crystal  case  functional  effective coordination number of O  mean bond distance of O to its bonded neighbours [Å]
rock salt Zn0.67Mg0.33O with Sr on 16.7% of the cation sites  stress-free, one quasi-random Zn24Mg16Sr8O48 cell  r2SCAN+rVV10  4.7  2.117
monoclinic (P21/c) Hf0.75Zr0.25O2 with Y on 12.5% of the cation sites and compensating vacancies on 3.12% of the O sites  stress-free, one quasi-random Hf21Zr7Y4O62 cell  r2SCAN+rVV10  3.4  2.137